First-principles data

crystal; space group; theory; remark; result
CuSn2As3; Cc, monoclinic; PET-OMAD-S (machine-learned potential); -; lowest optical phonon at the zone centre (negative if imaginary) 39.57 cm⁻¹
USbTe; I4/mmm, tetragonal; DFT-PBEsol; -; lowest optical phonon at the zone centre (negative if imaginary) 53.95 cm⁻¹
CaB2O3F2; P31m; SevenNet-0 (machine-learned potential); -; lowest optical phonon at the zone centre (negative if imaginary) 112.9 cm⁻¹
NiAg3; P63/mmc; SevenNet-l3i5 (machine-learned potential); -; lowest optical phonon at the zone centre (negative if imaginary) 70.13 cm⁻¹
Rb2LiScH6; Fm-3m, cubic; DFT-HSE06; -; lowest optical phonon at the zone centre (negative if imaginary) 91.01 cm⁻¹
wurtzite cadmium oxide; P6_3mc, hexagonal; DFT-PBEsol; -; lowest optical phonon at the zone centre (negative if imaginary) 54.49 cm⁻¹
NaMgYI6; P312, trigonal; SevenNet-l3i5+D3(BJ) (machine-learned potential); -; lowest optical phonon at the zone centre (negative if imaginary) 28.06 cm⁻¹
Cd2Zn2Se3Te; C2, monoclinic; PET-MAD-S 1.6 (machine-learned potential); -; lowest optical phonon at the zone centre (negative if imaginary) 50.47 cm⁻¹
WCo2Cu; I4/mmm, tetragonal; MACE-MPA-0 (machine-learned potential); -; lowest optical phonon at the zone centre (negative if imaginary) 147.2 cm⁻¹
Os4IrCoSi2; P-4m2, tetragonal; DFT (LDA); -; lowest optical phonon at the zone centre (negative if imaginary) 47.34 cm⁻¹
La2Rh3Al; R-3m, rhombohedral; DFT-HSE06; -; lowest optical phonon at the zone centre (negative if imaginary) 84.34 cm⁻¹
TaPt2Al5; I4/mmm, tetragonal; DFT-PBEsol; -; lowest optical phonon at the zone centre (negative if imaginary) 87.28 cm⁻¹
InAl4P4As; Imm2, orthorhombic; SOGGA11; -; lowest optical phonon at the zone centre (negative if imaginary) 42.17 cm⁻¹
dibarium trisilicate (Ba2Si3O8); C2/m, monoclinic; rigid-ion Morse (force field); -; lowest optical phonon at the zone centre (negative if imaginary) -40.09 cm⁻¹
SrPt2AlGe; P4/nmm, tetragonal; PET-OMAD-S (machine-learned potential); -; lowest optical phonon at the zone centre (negative if imaginary) 54.09 cm⁻¹
BaIrSiO6; P312, trigonal; SevenNet-l3i5 (machine-learned potential); -; lowest optical phonon at the zone centre (negative if imaginary) 84.98 cm⁻¹
IrNi6Cu; P4/mmm, tetragonal; SevenNet-0 (machine-learned potential); -; lowest optical phonon at the zone centre (negative if imaginary) 113.3 cm⁻¹
Hf4CoGa; P4/mcc, tetragonal; DFT-PBEsol; -; lowest optical phonon at the zone centre (negative if imaginary) 61.61 cm⁻¹
TiCoP; F-43m, cubic; PET-OMat-S (machine-learned potential); -; lowest optical phonon at the zone centre (negative if imaginary) 302.9 cm⁻¹
calcium titanium sulfide (CaTiS3); Pm-3m, cubic; DFT-PBEsol; -; "lowest optical phonon at the zone centre (negative if imaginary) -105.0 cm⁻¹; reflectance at 589 nm 58.81 %; refractive index at 589 nm 3.277; extinction coefficient at 589 nm 3.678; refractive index at 193 nm 1.470; extinction coefficient at 193 nm 1.073"
Pb3SeTe2; I4/mmm; DFT-r2SCAN; -; lowest optical phonon at the zone centre (negative if imaginary) -48.76 cm⁻¹
AuAlO2; I-42d, tetragonal; MACE-MPA-0 (machine-learned potential); -; lowest optical phonon at the zone centre (negative if imaginary) -116.4 cm⁻¹
Mn3Pd4; C2/m, monoclinic; DFT-PBEsol; not the ground state; lowest optical phonon at the zone centre (negative if imaginary) 102.6 cm⁻¹
NbCo2Ge; Fm-3m, cubic; MACE-MPA-0 (machine-learned potential); -; lowest optical phonon at the zone centre (negative if imaginary) 101.2 cm⁻¹
TaV2Ni6Hg3; Cmmm, orthorhombic; PET-OMat-S (machine-learned potential); -; lowest optical phonon at the zone centre (negative if imaginary) 42.92 cm⁻¹
Nb2Rh; Fmmm; DFT-PBEsol; -; lowest optical phonon at the zone centre (negative if imaginary) 105.1 cm⁻¹
C24H15BiF6O8S8; P-1, triclinic; SevenNet-l3i5+D3(BJ) (machine-learned potential); -; lowest optical phonon at the zone centre (negative if imaginary) -887.5 cm⁻¹
Tl3AsTe3; R3m, rhombohedral; DFT-PBEsol; -; lowest optical phonon at the zone centre (negative if imaginary) -26.33 cm⁻¹
CsTlZn2Sb2; P-3m1; DFT-PBEsol; -; lowest optical phonon at the zone centre (negative if imaginary) 38.69 cm⁻¹
Sr2La2CuW2O12; R-3m, rhombohedral; PET-OMat-S (machine-learned potential); -; lowest optical phonon at the zone centre (negative if imaginary) -220.4 cm⁻¹
Hg2ZnSb2; P3m1, trigonal; DFT-PBEsol; -; lowest optical phonon at the zone centre (negative if imaginary) 34.09 cm⁻¹
Co4Pd4PtRu4; I4/m, tetragonal; PET-OMat-S (machine-learned potential); -; lowest optical phonon at the zone centre (negative if imaginary) 78.96 cm⁻¹